DFT results

first transition state in the aqueous cleavage of the Zr-O bond of Zr(OH)3-OZr(OH)3 (a cluster model of ZrO2) by oxalic acid, 3 further explicit waters, etchant at 1 mol/L, a path on which the metal first binds the new group; at this point: Zr-O forms by B3LYP-D4/C-PCM → zirconium–oxygen separation along the bond to the leaving group 2.122 angstrom, modulus of the imaginary frequency ωi 97 cm^-1, internuclear distance of the nascent Zr–O bond 3.152 angstrom, entering group–reaction centre–leaving group angle 74 °
third transition state in the aqueous cleavage of the Zr-O bond of Zr(OH)F2-OZr(OH)3 (a cluster model of ZrO2) by H2O2, with the O-O bond of H2O2 kept intact, 3 further explicit waters, etchant at 1 mol/L, a path on which the metal first binds the new group; at this point: 2 H transfers by B3LYP-D4/C-PCM → zirconium–oxygen separation along the bond to the leaving group 2.099 angstrom, modulus of the imaginary frequency ωi 409 cm^-1
fourth transition state (TS4) of H3PO4 attack on the Zr-O bond of the ZrO2 model cluster Zr(OH)3-OZr(OH)3 in water, 2 further explicit waters, etchant at 1 mol/L, a path on which the metal first binds the new group; at this point: Zr-O breaks by B3LYP-D4/C-PCM → zirconium–oxygen separation along the bond to the leaving group 3.257 angstrom, modulus of the imaginary frequency ωi 75 cm^-1
first intermediate species in the splitting of the Zr–O linkage of Zr(OH)3–OZr(OH)3 (a molecular cluster model of ZrO2) by H3PO4 attack in water, no further explicit waters, etchant at 1 mol/L, a path on which the metal first binds the new group; at this point: with the bond whole and a new group other than water on the metal by B3LYP-D4/C-PCM → zirconium–oxygen separation along the bond to the leaving group 1.976 angstrom
the second intermediate in the aqueous cleavage of the Zr-O bond of ZrF3-OSi(OH)3 (a cluster model of a silicate of Zr) by HCl, 3 further explicit waters, etchant at 1 mol/L, its parts already together, a path on which the metal first binds the new group; at this point: with the bond whole and a new group other than water on the metal by B3LYP-D4/C-PCM → zirconium–oxygen separation along the bond to the leaving group 2.267 angstrom, zirconium–chlorine distance in the new bond 2.526 angstrom, angle between the newly bound group and the leaving group at the reaction center 84 °
first transition state in the aqueous cleavage of the Zr-O bond of Zr(OSiH3)2(OH)-OSiH3 (a cluster model of a silicate of Zr) by H3PO4, 3 further explicit waters, etchant at 1 mol/L, a path on which the metal first binds the new group; at this point: Zr-O forms by B3LYP-D4/C-PCM → zirconium–oxygen separation along the bond to the leaving group 1.976 angstrom, modulus of the imaginary frequency ωi 110 cm^-1, internuclear distance of the nascent Zr–O bond 2.873 angstrom, entering group–reaction centre–leaving group angle 75 °